crystal  system  functional  remark  result
elementary step HCOOH* → HCO* + OH* over Ru(101̄5) in the presence of 8.9 preadsorbed CO species per nm²  surface cell area 1.35 nm²  optB88-vdW//rev-vdW-DF2  the same calculation in rev-vdW-DF2 missed its lab check on clean surfaces' barriers; the layer rearranges into a higher form than its reference, and a lower one may exist; the barrier may be too high, as the path starts above the reactants' lowest state; the search may have missed a lower arrangement of the layer  intrinsic activation energy of the surface step, from the adsorbed reactant 1.10 eV; activation barrier for the back reaction starting from separately adsorbed products 1.24 eV
loss of one H atom from adsorbed CH₃OH to the Mo(110) surface, leaving CH₂OH* and H*, at a CH₂CHCHCH₂ precoverage of 1.8 per nm²  surface cell area 1.12 nm²  r2SCAN+rVV10//rev-vdW-DF2  the same calculation in rev-vdW-DF2 missed its lab check on clean surfaces' barriers; the layer has a lower arrangement that the search missed  intrinsic activation energy of the surface step, from the adsorbed reactant 0.78 eV; activation barrier for the back reaction starting from separately adsorbed products 1.67 eV; ΔΔE_TS (covered − clean, each vs. gas phase) 0.20 eV